Within r2SCAN+rVV10, MoBr3 (space group P6_3/mcm, #193) is found to have a calculated minimum direct band gap of 1.91 eV.
Within GGA-PBE, GdRh5 (space group P6/mmm) is found to have a magnetic moment of 0.00 μB per atom.
Within DD-r2SCANH with spin-orbit coupling, β-GaSe is found to have a DD-r2SCANH minimum direct gap minus fundamental gap of 0.00 eV.
Cs3Ag3P2 (space group P6_3/mmc, #194) was studied in r²SCAN, where its formation energy per atom equals -0.31 eV/atom.
Within r2SCAN+U+rVV10, Cs2MnBr2Cl4 (space group I4/mmm, #139) is found to have a magnetic moment of 0.00 μB per atom.
Within r2SCAN+U, RbCoO2 (space group C2, #5) is found to have a formation energy per atom of -1.39 eV/atom.
GdLuSc2Al4 (space group P4/mmm) was studied in r²SCAN, where its calculated band gap Eg equals 0.00 eV.
Pb6Te5I2 (space group C2/m) was studied in HSE06, where its calculated minimum direct band gap equals 1.37 eV.